r2SCAN meta-GGA predicts that Fe on Si's site at the perfect screw dislocation in Si [Fd-3m] (Burgers vector 1/2⟨110⟩, line along ⟨110⟩, core structure: glide set, reconstructed with a double period, one defect per 15.4 Å of line) (remark: not checked against measurements) has a +1/0 charge-state transition energy in the bulk crystal, away from the dislocation, referenced to the bulk valence band edge of 0.07 eV and a 0/-1 charge-state transition energy in the bulk crystal, away from the dislocation, referenced to the bulk valence band edge of 0.34 eV.

HSE06 on r2SCAN geometries gives manganese on the gallium sublattice at the As-core 30° Shockley partial dislocation in GaAs [F-43m] (Burgers vector 1/6⟨112⟩, line along ⟨110⟩, glide plane (111), core structure: glide set, with its core atoms paired along the line, one defect per 16.0 Å of line) (remark: not checked against measurements; includes the potential of a charged line, which depends on the cell) a 0/-1 charge-state transition energy at the dislocation core, referenced to the bulk valence band edge of 0.21 eV.

r2SCAN meta-GGA predicts that Si on C's site at the Si core of the Lomer edge dislocation in SiC [F-43m] (Burgers vector 1/2⟨110⟩, line along ⟨110⟩, glide plane (001), core structure: 5/7 ring, one defect per 12.3 Å of line) (remark: not checked against measurements; the crystal between the cell's cores is strongly sheared) has a +1/0 charge-state transition energy at the dislocation core, referenced to the bulk valence band edge of 0.43 eV and a +1/0 charge-state transition energy in the bulk crystal, away from the dislocation, referenced to the bulk valence band edge of 0.12 eV.